Simulation summary

Compound	Space group	Case	Method	Mean distance to the nearest neighbour [Å]	Distance between the film's outermost nuclei [Å]	Shortest distance between two atoms [Å]
PtNi	R$\bar{3}$m, No. 166	(11$\bar{2}$0) face, 9.4 Å thick film	DFT (PBEsol)	2.527	7.898	2.454